We ran r2SCAN molecular dynamics on one impact of a neutral 25 eV Ar atom on HCl-dosed β-Si₃N₄(0001) (2.7 nm⁻² HCl on 6.0 nm⁻² NH₂ and 6.0 nm⁻² NH) (θ_i = 0°, aimed at a spot 0.1 Å from the highest-lying Si atom, trajectory line 1.66 Å from H lying 4.3 Å above the top and 1.73 Å from N lying 3.3 Å above the top, T = 0 K, depth counted down from the host's highest atom, negative above it) (remark: one trajectory, not a mean) and found that its depth of the projectile (at 335.2 fs) is -2.83 Å. We ran r2SCAN molecular dynamics on one impact of a neutral 15 eV Ar atom on Si(100)-2×1 fully covered by H-Si-Si-H dimers (θ_i = 0°, aim point 0.1 Å off the centre of the largest gap between the top atoms, impact parameters 1.91 Å to Si (1.2 Å below the top) and 0.15 Å to Si (2.5 Å below the top), T = 0 K, depth zero at the host's topmost atom and positive inward) (remark: one trajectory, not a mean) and found that its depth of the projectile (at 50.3 fs) is 0.86 Å, its depth of the projectile (at 59.1 fs) is 1.08 Å, its depth of the projectile (at 142.7 fs) is 1.01 Å, its depth of the projectile (at 268.1 fs) is 0.24 Å, its depth of the projectile (at 382.5 fs) is -1.46 Å and its depth of the projectile (at 448.5 fs) is -2.70 Å. When one impact of a neutral 25 eV Ar atom on amorphous SiO₂ with fluorine, reconstructed (incident along the normal, aimed at a point 0.1 Å from the highest atom, which is F, on a line that passes 0.10 Å from F 0.8 Å above the top and 1.02 Å from Si 0.4 Å below the top, slab at 0 K, at the moment of the greatest force on the projectile) is calculated with r2SCAN molecular dynamics (remark: the slab is thin for this impact; one trajectory, not a mean; a learned potential made the glass), the depth of the projectile (below the host's highest atom, negative above it) is -2.14 Å. We ran r2SCAN molecular dynamics on one impact of a neutral 25 eV Cl atom on adsorbate-free Mo(110) (impact along the surface normal, target point offset 0.1 Å from the highest Mo, initial lateral distances 0.10 Å to top Mo and 1.47 Å to subsurface Mo (2.1 Å deep), substrate temperature 0 K, depths referenced to the highest host atom, positive inward) (remark: one trajectory, not a mean) and found that its depth of the projectile (at 38.1 fs) is -2.28 Å.